DFT-LDA run on layered hexagonal (held flat) Al0.83Sc0.17N with In on 12.5% of the cation sites, stress-free, one quasi-random Al34Sc8In6N48 cell (remark: not checked against measurements) finished: lattice constant a = 3.393 Å, lattice constant c = 4.285 Å
r²SCAN run on wurtzite Al₀.₇₅Sc₀.₂₅N doped with Si (6.25% of cation sites), charge-compensated by cation vacancies (2.08% of cation sites), (0001) film, +1% epitaxial strain, one Al₃₂Sc₁₂Si₃N₄₈ SQS supercell (remark: not checked against measurements) finished: lattice constant a = 3.248 Å, lattice constant c = 4.956 Å